amorphous InGaZnO4 generated with a cooling rate of 270 K/ps, O atom (bonded to 1 Ga and 2 Zn; 3.12 Å from the defect) at interstitial H (charge -1; as H on metal; nearest metals Ga at 1.8 Å, Zn at 1.8 Å, Zn at 2.0 Å, Ga at 2.7 Å and In at 3.5 Å) by LAK on r2SCAN geometries (remark: such values missed their lab check; a learned potential made the glass; usually not the lowest form at this charge) => electric quadrupole coupling constant C_Q of the O-17 nucleus 5.02 MHz